DFT results

r²SCAN gives a hafnium-on-lanthanum substitution (Hf_{La}) in LaTa2N4 [Cmcm] (substituted fraction x = 1/6) a length of lattice vector a of 3.178 angstrom, a b of 10.27 angstrom, a unit-cell parameter c of 10.49 angstrom, a ⟨d⟩ from the doped site to its 6 NNs of 2.303 angstrom and a relative variation of the volume per atom of -1.625 %. r²SCAN gives an arsenic-on-sulfur substitution (As_{S}) (next to 1 Mg and 3 Mn) in Mg2CrMn3S8 [R-3m] (substituted fraction x = 1/16) a length of lattice vector a of 7.264 angstrom, a unit-cell parameter c of 17.84 angstrom, a ⟨d⟩ from the doped site to its 4 NNs of 2.518 angstrom and a relative variation of the volume per atom of 0.441 %. GGA-PBEsol predicts that TbAgTe2 [P-42_1m] (remark: not the ground state) has a length of lattice vector a of 6.943 angstrom, a unit-cell parameter c of 4.713 angstrom, a crystallographic density D_x of 7.631 g cm⁻³, a mean nearest-neighbor separation of 2.889 angstrom and a shortest interatomic distance of 2.861 angstrom. GGA-PBEsol predicts that Ti4VPd3 [P4/mmm] has a length of lattice vector a of 2.873 angstrom and a unit-cell parameter c of 14.51 angstrom. r²SCAN predicts that PdAuIn [R-3m] has a length of lattice vector a of 4.437 angstrom, a unit-cell parameter c of 20.56 angstrom, a crystallographic density D_x of 11.89 g cm⁻³, a mean nearest-neighbor separation of 2.736 angstrom and a shortest interatomic distance of 2.667 angstrom. r²SCAN predicts that Ta3Nb3As2P4 [Imm2] has a length of lattice vector a of 3.368 angstrom, a b of 3.369 angstrom and a unit-cell parameter c of 34.66 angstrom. r²SCAN predicts that PtAg [P-3m1] has a length of lattice vector a of 2.784 angstrom, a unit-cell parameter c of 9.568 angstrom, a crystallographic density D_x of 15.66 g cm⁻³, a mean nearest-neighbor separation of 2.784 angstrom and a shortest interatomic distance of 2.784 angstrom. r²SCAN predicts that La2Y2Sc2O9 [Cm] has a length of lattice vector a of 18.28 angstrom, a b of 3.880 angstrom and a unit-cell parameter c of 6.164 angstrom.